First-principles data

According to r2SCAN, orthorhombic Bi2S11 (space group Pmn21) has an O2 mass uptake (step 1) of 24.9 %.